First-principles data

Task: estimate the RPBE//r2SCAN+rVV10 result for the reaction O-Mg(C5H5)* + O3 → O-Mg(C5H5O3)* (oxidant's insertion; following O-H* + MgCp2 → O-Mg(C5H5)* + CpH; the grafted Mg is bonded to one O and one OH of the surface) on α-cristobalite SiO$_2$(101) with 4.9 single Si-OH groups per nm² (1.63 nm² slab cell) (remark: not checked against measurements; other bonds change too).
Answer: reaction energy (from the separated reactants to the product) -2.22 eV

Task: estimate the rev-vdW-DF2//r2SCAN+rVV10 result for the etch step *Ga + *NH2 + HCl(g) → *Ga-Cl + NH3(g) (HCl turning NH2 into NH3) on GaN(0001) (0.75 ML NH$_2$ + 0.25 ML NH$_3$, occupying all Ga top sites) (lateral cell area of 1.05 nm²) (remark: not checked against measurements; the polar slab has an unscreened field).
Answer: reaction energy (from the separated reactants to the separated products, at the best site found) -1.29 eV and reaction energy (from the separated reactants to the adsorbed products, before desorption) -0.72 eV

Task: estimate the RPBE//r2SCAN+rVV10 result for the ligand transfer O* + COF2 → O-COF* + F*, which hands F to a top Y atom (originally bonded to 5 O) on clean bixbyite Y$_2$O$_3$(111) (lateral cell area of 1.94 nm²) (remark: not checked against measurements; a halogen has also taken the site of a surface O; the ligand ends on another atom).
Answer: reaction energy (from the separated reactants to the product, at the best site found) -3.23 eV

Task: estimate the optB88-vdW//rev-vdW-DF2 result for the reaction Hf(N(CH3)2)2Cp(NH)* → Hf(HN(CH3)2)(N(CH3)2)CpN* on Hf/N-terminated HfN(100) (remark: this method puts whole depositions too far uphill).
Answer: reaction energy (each species adsorbed separately) 1.03 eV

Q: What does optB88-vdW//rev-vdW-DF2 give for the reaction iPr-amd* → CH3CH(CH3)NCCH3* + CH3CH(CH3)N* on Al/Cu-terminated θ-CuAl2(101) (iPr-amd: N,N'-diisopropylacetamidinate) (remark: not checked against measurements)?
A: The reaction energy (each species adsorbed separately) is -0.53 eV.

Q: What does optB88-vdW//rev-vdW-DF2 give for the surface reaction HCOOH_ads → CHOH_ads + O_ads on Rh(211) with 5.6 × 10¹⁴ cm⁻² of preadsorbed Cl (simulation cell of 1.07 nm² in the surface plane) (remark: not checked against measurements)?
A: The reaction energy (each species adsorbed separately) is 0.88 eV.

Q: What does optB88-vdW//rev-vdW-DF2 give for the reaction CO* → C* + O* on Si-terminated NbSi2(10-12) precovered with 11.7 O per nm² (simulation cell of 1.53 nm² in the surface plane) (remark: not checked against measurements; the surface itself rearranges; the layer rearranges into a higher form than its reference, and a lower one may exist; the layer has a lower arrangement that the search missed; may include a further rebuilding of the surface)?
A: The reaction energy (each species adsorbed separately) is -0.99 eV.

Q: What does r2SCAN+rVV10 give for the reaction La-O + HCl → La-Cl + H-O of one molecule with one La-O bond in LaAlO$_3$ (amorphous) (average of 3 typical bonds) (remark: this method missed its lab check on reaction energies; a learned potential made the glass; the search is unsure in glasses with a metal; at some sites the attacked bond doesn't fully break; at some sites it includes a lasting rearrangement of the glass)?
A: The reaction energy (from the free gas and the empty glass, negative if favourable) is -0.07 eV.

Q: What does r2SCAN+rVV10//rev-vdW-DF2 give for the decomposition of adsorbed Ru(CH$_3$C(CH)C(CH$_2$)CH$_3$)(CO)$_3$ to adsorbed Ru(CO)$_3$ and CH$_3$C(CH)C(CH$_2$)CH$_3$ species on the Al/Ru-terminated (110) surface of RuAl (remark: this method puts whole depositions too far uphill; the slab's lower magnetic state isn't used)?
A: The reaction energy (each species adsorbed separately) is -0.55 eV.

Task: estimate the r2SCAN+rVV10//rev-vdW-DF2 result for the reaction Al(Me-amd)Cl2* → Al(Me-amd)Cl* + Cl* on Al-terminated NiAl(100) (Me-amd: N,N'-dimethylacetamidinate) (remark: this method puts whole depositions too far uphill).
Answer: reaction energy (each species adsorbed separately) -0.07 eV

Q: What does RPBE//rev-vdW-DF2 give for the reaction ZrBr* → Zr* + Br* on Al-terminated D023-ZrAl3(110) (remark: this method puts whole depositions too far uphill)?
A: The reaction energy (each species adsorbed separately) is 0.80 eV.

Task: estimate the HSE06-D3(BJ)//r2SCAN+rVV10 result for the reaction O-TiCl3* + H2O → O-TiCl2(OH)* + HCl (co-reactant's ligand exchange; following O-H* + TiCl4 → O-TiCl3* + HCl; the grafted Ti is bonded to one O and one OH of the surface) on hydroxylated anatase TiO$_2$(001) with 4.7×10¹⁴ cm⁻² terminal OH groups (1.28 nm² slab cell) (remark: not checked against measurements).
Answer: reaction energy (from the separated reactants to the separated products, at the best site found) -0.33 eV

Task: estimate the HSE06-D3(BJ)//r2SCAN+rVV10 result for the etch step (*Ge)2GeBr2 + Cl(g) → (*Ge)GeBr2Cl + *Ge• (Cl• breaking the Ge-Ge back bond; once the site has reacted with 1 Br2) on Ge(111):Br with one Br per top Ge (lateral cell area of 1.25 nm²) (remark: not checked against measurements; an adsorbed atom starts beneath the surface; includes the strain of a crowded layer; its electronic state is in doubt; other bonds change too; without the halogen atom's spin-orbit coupling).
Answer: reaction energy (from the separated reactants to the product) -4.45 eV

Q: What does HSE06-D3(BJ)//r2SCAN+rVV10 give for the etch step (*Si)GeH3 + H(g) → *Si• + GeH4(g) (H• breaking the last Ge-Si back bond, from the Ge side; once the site has reacted with 2 H2) on dimerized Si$_{0.5}$Ge$_{0.5}$(100)-(2×1) with all dimer atoms singly capped by hydrogen (initial-state d(Ge–H) = 1.53, 1.53, 1.54 Å, d(Ge–Si) = 2.40 Å, broken bond 2.40 Å, 1.22 nm² surface cell) (remark: not checked against measurements; may include the relief of strain in an etched pit; one random arrangement of the alloy)?
A: The reaction energy (from the separated reactants to the separated products) is -1.14 eV, the reaction energy (from the separated reactants to the adsorbed products, before desorption) is -1.51 eV and the desorption energy of the gaseous product is 0.37 eV.

Q: What does HSE06-D3(BJ)//r2SCAN+rVV10 give for the reaction Cl* + H* → HCl(g) (recombinative desorption) at two neighbouring top atoms (In-Cl and In-H) on H-terminated InN(0001) apart from the reaction site (75% H coverage of the top-layer atoms, lateral cell area 1.30 nm²) (remark: not checked against measurements; its electronic state is in doubt)?
A: The reaction energy (to the separated products) is 2.20 eV.

Q: What does rev-vdW-DF2 give for the reaction Cu(Me-amd)* → Cu(CH3NC(CH3)NCH2)* + H* on Al/Cu-terminated η2-CuAl(001) (axes b < c < a) (Me-amd: N,N'-dimethylacetamidinate) (remark: this method puts whole depositions too far uphill)?
A: The reaction energy (each species adsorbed separately) is 0.00 eV.

Task: estimate the RPBE//rev-vdW-DF2 result for the dissociation of SiCl$_2$F$_2$* into SiClF$_2$* and Cl* on the Si-terminated HfSi(210) surface (lattice parameters b < c < a) (remark: not checked against measurements).
Answer: reaction energy (each species adsorbed separately) -1.48 eV

Q: What does rev-vdW-DF2 give for the elementary step H$_2$O* + F* → HF* + OH* on Pt(111) (remark: not checked against measurements)?
A: The reaction energy (each species adsorbed separately) is 0.10 eV.

Task: estimate the optB88-vdW//rev-vdW-DF2 result for CF$_3$C(O)CC(CF$_3$)O* dissociation into CC(CF$_3$)O* and CF$_3$CO* on Ir(100) (remark: not checked against measurements).
Answer: reaction energy (each species adsorbed separately) -0.19 eV

Q: What does optB88-vdW//rev-vdW-DF2 give for the dissociation of adsorbed N$_2$O into N$_2$* and O* on Ru(0001) bearing 1.3 2,4-dimethylpentadienyl per nm² (1.59 nm² cell, dmpd: 2,4-dimethylpentadienyl) (remark: not checked against measurements)?
A: The reaction energy (each species adsorbed separately) is -2.57 eV.

Q: What does rev-vdW-DF2 give for the reaction Ni(tmeda)Cl2* + AlI2* → Ni(tmeda)Cl* + AlClI2* on Al-terminated Ni2Al3(10-11) (tmeda: tetramethylethylenediamine) (remark: this method puts whole depositions too far uphill)?
A: The reaction energy (each species adsorbed separately) is -0.69 eV.

Q: What does rev-vdW-DF2 give for the reaction cyclo[C(CH3)(SiCl3)CHCHCHCH]* → (MeCp)* + SiCl3* on Si-terminated ZrSi2(021) (axes c < a < b) (remark: not checked against measurements)?
A: The reaction energy (each species adsorbed separately) is -1.05 eV.

Task: estimate the rev-vdW-DF2 result for the reaction Ni(tmeda)(CH3)Cl* → Ni(tmeda)Cl* + CH3* on Ni(111) (tmeda: tetramethylethylenediamine) (remark: this method puts whole depositions too far uphill).
Answer: reaction energy (each species adsorbed separately) -0.91 eV

Task: estimate the r2SCAN on r2SCAN+rVV10 geometries result for the reaction Ta-O + HCl → Ta-Cl + H-O of one molecule with one Ta-O bond in Ta$_2$O$_5$ (amorphous) (representative scissile bond of 1.87 Å, attacked Ta center 6-fold coordinated by O, departing O 2-fold by Ta with a bond angle of 135°) (remark: the same calculation in r2SCAN+rVV10 missed its lab check on reaction energies; a learned potential made the glass; other bonds change too; the search is unsure in glasses with a metal; the molecule splits at another bond first; the attacked bond doesn't fully break).
Answer: reaction energy (from the free gas and the empty glass, negative if favourable) 1.39 eV

Task: estimate the r2SCAN+rVV10 result for the reaction Ga(CH3)2* → GaCH3* + CH3* (decomposition of an adsorbed fragment; the group's CH3 moves to a surface Ga atom that is three or more bonds from its site, and its Ga atom bonds to a surface Sb atom that is two bonds from its site) at two bonded surface atoms (Ga-CH3 and Sb-Ga(CH3)2) on otherwise clean GaSb(110) surface (1.58 nm² slab cell) (remark: not checked against measurements).
Answer: reaction energy 0.61 eV and reaction energy (to the product, at the best site found) 0.21 eV

Q: What does optB88-vdW//rev-vdW-DF2 give for titanium–ligand bond scission Ti(CH$_3$CH(CH$_3$)O)* → Ti* + CH$_3$CH(CH$_3$)O* on Si/Ti-terminated Ti$_5$Si$_3$(0001) (remark: this method puts whole depositions too far uphill; the program warned about an electronic state)?
A: The reaction energy (each species adsorbed separately) is -0.47 eV.

Task: estimate the HSE06-D3(BJ)//r2SCAN+rVV10 result for the reaction C2H5* + H* → C2H6(g) (recombinative desorption) at the two atoms of one dimer (Ga-C2H5 and P-H) on otherwise clean GaP(001) with the 2×4 mixed-dimer reconstruction (periodic cell with a 2.36 nm² cross section) (remark: not checked against measurements; the surface rearranged as it relaxed).
Answer: reaction energy (to the separated products) 0.22 eV, reaction energy (to the adsorbed products, before desorption) -0.02 eV and desorption energy of the gaseous product 0.24 eV

Task: estimate the r2SCAN+rVV10//rev-vdW-DF2 result for the reaction SiH2Cl2* → SiHCl2* + H* on Si-terminated PtSi(011) (axes b < a < c) precovered with 3.8 CH2CHCH2 per nm² (simulation cell of 1.58 nm² in the surface plane) (remark: not checked against measurements).
Answer: reaction energy (each species adsorbed separately) -0.63 eV

Task: estimate the r2SCAN+rVV10//rev-vdW-DF2 result for the elementary step SiH$_2$I$_2$* → SiH$_2$I* + I* on Si-terminated MoSi$_2$(112) (tetragonal phase) at an initial I* coverage of 5.6 nm⁻² (simulation cell of 1.24 nm² in the surface plane) (remark: not checked against measurements; the surface itself rearranges; the layer rearranges into a higher form than its reference, and a lower one may exist; an adsorbed state may be short-lived; the search may have missed a lower arrangement of the layer).
Answer: reaction energy (each species adsorbed separately) 0.36 eV

Task: estimate the PBE0-D3(BJ) on r2SCAN+rVV10 geometries result for the reaction Al-O + HBr → Al-Br + H-O of one molecule with one Al-O bond in amorphous Al2SiO5 (at one 1.92 Å bond picked for a low transition state and for a low product, with the attacked Al bonded to 5 O, and the leaving O to 3 Al at angles of 124° and 127° to the bond) (remark: the same calculation in r2SCAN+rVV10 missed its lab check on reaction energies; a learned potential made the glass; other bonds change too; the search is unsure in glasses with a metal).
Answer: reaction energy (from the free gas and the empty glass, negative if favourable) -1.01 eV

Q: What does rev-vdW-DF2//r2SCAN+rVV10 give for the etch step (*Si)2(*SiF)SiF → the surface without it + SiF2(g) (SiF2 leaving, with its neighbour's F; biaxially strained by +2%) on F-Si(100) surface (2×1, 1 F on each dimer atom) (periodic slab with a lateral area of 1.23 nm²) (remark: r2SCAN+rVV10 missed its lab check on desorption; for the first to leave a perfect terrace)?
A: The reaction energy (to the separated products) is 4.62 eV and the desorption energy of the gaseous product is 0.37 eV.

Task: estimate the rev-vdW-DF2 result for the transfer of one hydrogen atom from SiH$_2$Cl$_2$* to the surface, leaving SiHCl$_2$*, on NiSi(111) (Ni/Si-terminated, 2.6 preadsorbed PF$_3$/nm²) (simulation cell of 1.16 nm² in the surface plane) (remark: not checked against measurements).
Answer: reaction energy (each species adsorbed separately) -1.31 eV